Simulation summary

formula	system	theory	remark	result
gas-phase reaction MoO(OH)2Cl2 + H2O → MoO(OH)3Cl + HCl	-	transition-state theory with Eckart tunneling on ωB97M-V//ωB97X-D3(BJ)	this method missed its lab check on rates	common logarithm of the limiting high-pressure reaction probability per collision at 100 °C -5.6; common logarithm of the limiting high-pressure reaction probability per collision at 200 °C -5.4; common logarithm of the limiting high-pressure reaction probability per collision at 300 °C -5.3; common logarithm of the limiting high-pressure reaction probability per collision at 400 °C -5.2
the gas-phase silylation InF3 + Si2Cl6 → In(SiCl3)F2 + SiCl3F	-	transition-state theory with Eckart tunneling on ωB97M-V//ωB97X-D3(BJ)	not checked against measurements	common logarithm of the limiting high-pressure reaction probability per collision at 100 °C -5.6; common logarithm of the limiting high-pressure reaction probability per collision at 200 °C -5.6; common logarithm of the limiting high-pressure reaction probability per collision at 300 °C -5.5; common logarithm of the limiting high-pressure reaction probability per collision at 400 °C -5.5
the gas-phase silylation Ir(hfac)(CO)2 + SiH4 → Ir(SiH3)(CO)2 + Hhfac	Hhfac: hexafluoroacetylacetone (enol), hfac: hexafluoroacetylacetonate	transition-state theory with Eckart tunneling on ωB97M-V//ωB97X-D3(BJ)	not checked against measurements	common logarithm of the limiting high-pressure reaction probability per collision at 100 °C -16.0; common logarithm of the limiting high-pressure reaction probability per collision at 200 °C -12.5; common logarithm of the limiting high-pressure reaction probability per collision at 300 °C -10.9; common logarithm of the limiting high-pressure reaction probability per collision at 400 °C -9.8
vapour-phase ligand metathesis SiH2(CH3)(N(CH3)2) + AlH3 → SiH3N(CH3)2 + AlH2(CH3)	-	transition-state theory with Eckart tunneling on ωB97M-V//ωB97X-D3(BJ)	not checked against measurements	common logarithm of the limiting high-pressure reaction probability per collision at 100 °C -13.6; common logarithm of the limiting high-pressure reaction probability per collision at 200 °C -11.8; common logarithm of the limiting high-pressure reaction probability per collision at 300 °C -10.6; common logarithm of the limiting high-pressure reaction probability per collision at 400 °C -9.8
gas-phase formation of TaClF4 and SiF(CH3)3 from TaF5 and SiCl(CH3)3 via ligand exchange	-	transition-state theory with Eckart tunneling on ωB97M-V//ωB97X-D3(BJ)	not checked against measurements	common logarithm of the limiting high-pressure reaction probability per collision at 100 °C -8.8; common logarithm of the limiting high-pressure reaction probability per collision at 200 °C -8.1; common logarithm of the limiting high-pressure reaction probability per collision at 300 °C -7.6; common logarithm of the limiting high-pressure reaction probability per collision at 400 °C -7.3
the gas-phase abstraction Rh(C2H4)2(acac) + O → Rh(CH3C(O)CHC(CH2)O)(C2H4)2 + OH	acac: acetylacetonate	transition-state theory with Eckart tunneling on ωB97M-V//ωB97X-D3(BJ)	not checked against measurements	common logarithm of the limiting high-pressure reaction probability per collision at 100 °C -4.8; common logarithm of the limiting high-pressure reaction probability per collision at 200 °C -4.5; common logarithm of the limiting high-pressure reaction probability per collision at 300 °C -4.2; common logarithm of the limiting high-pressure reaction probability per collision at 400 °C -3.9
gas-phase formation of Hf(CH3)Cl3 and In(CH3)2Cl from HfCl4 and In(CH3)3 via ligand exchange	-	transition-state theory with Eckart tunneling on ωB97M-V//ωB97X-D3(BJ)	not checked against measurements; overstated, as the saddle lies below the reactants	common logarithm of the limiting high-pressure reaction probability per collision at 100 °C -3.0; common logarithm of the limiting high-pressure reaction probability per collision at 200 °C -3.4; common logarithm of the limiting high-pressure reaction probability per collision at 300 °C -3.7; common logarithm of the limiting high-pressure reaction probability per collision at 400 °C -4.0
the gas-phase abstraction Al(C2H5)3 + F → Al(CH3CH)(C2H5)2 + HF	-	transition-state theory with Eckart tunneling on ωB97M-V//ωB97X-D3(BJ)	in ωB97M-V at 300 °C it's limited by collisions, so only an upper bound; overstated, as the saddle lies below the reactants; the pair may be trapped as a complex	common logarithm of the limiting high-pressure reaction probability per collision at 100 °C 0.0; common logarithm of the limiting high-pressure reaction probability per collision at 200 °C 0.0; common logarithm of the limiting high-pressure reaction probability per collision at 300 °C 0.0; common logarithm of the limiting high-pressure reaction probability per collision at 400 °C 0.0
the gas-phase protolysis Ti(CH3O)2F2 + CH3OH → Ti(CH3O)3F + HF	-	transition-state theory with Eckart tunneling on ωB97M-V//ωB97X-D3(BJ)	this method missed its lab check on rates	common logarithm of the limiting high-pressure reaction probability per collision at 100 °C -8.8; common logarithm of the limiting high-pressure reaction probability per collision at 200 °C -8.2; common logarithm of the limiting high-pressure reaction probability per collision at 300 °C -7.7; common logarithm of the limiting high-pressure reaction probability per collision at 400 °C -7.4
the gas-phase protolysis AlH(CH3)2 + CH3SH → Al(CH3S)(CH3)2 + H2	-	transition-state theory with Eckart tunneling on ωB97M-V//ωB97X-D3(BJ)	this method missed its lab check on rates; overstated, as the saddle lies below the reactants	common logarithm of the limiting high-pressure reaction probability per collision at 100 °C -5.3; common logarithm of the limiting high-pressure reaction probability per collision at 200 °C -5.3; common logarithm of the limiting high-pressure reaction probability per collision at 300 °C -5.3; common logarithm of the limiting high-pressure reaction probability per collision at 400 °C -5.2
gas-phase protolysis Pt(CH3)3Cp + CH3CH2OH → Pt(CH3CH2O)(CH3)2Cp + CH4	-	transition-state theory with Eckart tunneling on ωB97M-V//ωB97X-D3(BJ)	this method missed its lab check on rates	common logarithm of the limiting high-pressure reaction probability per collision at 100 °C -30.9; common logarithm of the limiting high-pressure reaction probability per collision at 200 °C -25.8; common logarithm of the limiting high-pressure reaction probability per collision at 300 °C -22.4; common logarithm of the limiting high-pressure reaction probability per collision at 400 °C -19.9
oxo-transfer reaction RhH(PF3)3 + N2O → RhH(O)(PF3)3 + N2 in the gas phase	-	transition-state theory with Eckart tunneling on ωB97M-V//ωB97X-D3(BJ)	this method missed its lab check on rates; needs a change of spin, so may be far slower; a far lower saddle may exist	log10 of the singlet-channel reaction efficiency k/k_coll at 100 °C in the high-pressure limit -27.7; log10 of the singlet-channel reaction efficiency k/k_coll at 200 °C in the high-pressure limit -22.7; log10 of the singlet-channel reaction efficiency k/k_coll at 300 °C in the high-pressure limit -19.4; log10 of the singlet-channel reaction efficiency k/k_coll at 400 °C in the high-pressure limit -17.0
the gas-phase abstraction ZrF4 + GeH3 → ZrF3 + GeH3F	-	transition-state theory with Eckart tunneling on ωB97M-V//ωB97X-D3(BJ)	not checked against measurements	common logarithm of the limiting high-pressure reaction probability per collision at 100 °C -16.3; common logarithm of the limiting high-pressure reaction probability per collision at 200 °C -13.3; common logarithm of the limiting high-pressure reaction probability per collision at 300 °C -11.5; common logarithm of the limiting high-pressure reaction probability per collision at 400 °C -10.3
the gas-phase abstraction Ir(Me-amd)(CO)2 + CH3 → Ir(CH3NC(CH2)NCH3)(CO)2 + CH4	Me-amd: N,N'-dimethylacetamidinate	transition-state theory with Eckart tunneling on ωB97M-V//ωB97X-D3(BJ)	not checked against measurements	common logarithm of the limiting high-pressure reaction probability per collision at 100 °C -9.3; common logarithm of the limiting high-pressure reaction probability per collision at 200 °C -8.4; common logarithm of the limiting high-pressure reaction probability per collision at 300 °C -7.8; common logarithm of the limiting high-pressure reaction probability per collision at 400 °C -7.2
the gas-phase ligand exchange Ti(N(CH3)2)3Cp + Si2H6 → TiH(N(CH3)2)2Cp + CH3N(CH3)SiH2SiH3	-	transition-state theory with Eckart tunneling on ωB97M-V//ωB97X-D3(BJ)	not checked against measurements	common logarithm of the limiting high-pressure reaction probability per collision at 100 °C -14.5; common logarithm of the limiting high-pressure reaction probability per collision at 200 °C -12.9; common logarithm of the limiting high-pressure reaction probability per collision at 300 °C -11.8; common logarithm of the limiting high-pressure reaction probability per collision at 400 °C -11.1
the gas-phase silylation SiH2I2 + SiHCl3 → SiH2ISiCl3 + HI	-	transition-state theory with Eckart tunneling on ωB97M-V//ωB97X-D3(BJ)	not checked against measurements	common logarithm of the limiting high-pressure reaction probability per collision at 100 °C -38.6; common logarithm of the limiting high-pressure reaction probability per collision at 200 °C -31.6; common logarithm of the limiting high-pressure reaction probability per collision at 300 °C -27.1; common logarithm of the limiting high-pressure reaction probability per collision at 400 °C -23.8